Computed values

The reaction BuCCH → C6H9* + H* (by C-H scission, opening one of the surface's Si-O bonds; BuCCH = 1-hexyne) on methylated a-SiO2 representing SiOCH, with surface densities of 2.8 nm⁻² for Si-CH3 and 1.4 nm⁻² for OH (1.45 nm² cell) was studied in rev-vdW-DF2//r2SCAN+rVV10 (remark: not checked against measurements; one patch of a glass that a learned potential made; the slab may have a lower form), where its adsorbed-product state energy with respect to the isolated reactants (with annealing of the surface) equals -0.37 eV. An O atom (bonded to 3 In; 3.85 Å from the defect) at interstitial H (charge +1; as a hydroxyl; nearest metals In at 2.8 Å, Zn at 2.9 Å, In at 3.0 Å, Zn at 3.0 Å and In at 3.1 Å) in amorphous InGaZnO4 of low density (5.24 g/cm³) was studied in LAK on r2SCAN geometries (remark: such values missed their lab check; a learned potential made the glass; includes a lasting rearrangement of the glass), where its ¹⁷O quadrupolar coupling constant C_Q equals 5.60 MHz.